First-principles data

According to r2SCAN with HSE06 band edges, Li2TaNbO6 (R3) (remark: only lower bounds) has a p-type pinning level above the valence band edge of 2.16 eV and an n-type doping limit below the CBM of 0.55 eV. At the HSE06 level, the (01-12) facet of potassium hexafluoroaurate (R-3m) (outermost layer F, subsurface 2 F, from the bulk band edges) shows an electron affinity (EA) of 6.3 eV. At the r2SCAN level, Gd6MoO12 (R-3) shows a volume per atom of 14 Å³ per atom. According to r2SCAN, the Al_Zr–Zr_Al double antisite in ZrAl8C7 (R-3m) (charge: 0) has a ΔE for site exchange of a nearby atom pair of 2.62 eV.